Calculated properties

HISS gives InPd6Hf (P4/mmm, tetragonal) a calculated E_gap of 0.0 eV.